DFT results

r2SCAN predicts that tetragonal TiSn2O4 [P42/mbc] has a mass per unit volume of 5.38 g/cm3, an energy above the lowest-energy combination of other phases of 23 meV per atom and a crystal binding energy relative to isolated atoms of 5.43 eV atom⁻¹.
r2SCAN+rVV10 predicts that the (0001) face of trigonal BiIr2O6 [P-31m] has a surface formation energy of 0.83 J/m2.
r2SCAN gives WCo23Rh24As24 [Pm] a mass per unit volume of 10.25 g/cm3, an energy above the lowest-energy combination of other phases of 136 meV per atom, a crystal binding energy relative to isolated atoms of 4.62 eV atom⁻¹ and a total DOS at the Fermi energy of 0.50 per eV per atom.
r2SCAN+rVV10 predicts that CuAu-ordered CuInTe2 [P-4m2] has a mass per unit volume of 6.03 g/cm3, an energy above the lowest-energy combination of other phases of -24 meV per atom and a crystal binding energy relative to isolated atoms of 3.28 eV atom⁻¹. Experimentally, CuInTe2 (I-42d) has a cohesive energy of 2.78 eV per atom (mass spectrometry). Experimentally, CuInTe2 (chalcopyrite, I-42d) has a density of 6.1 g/cm³.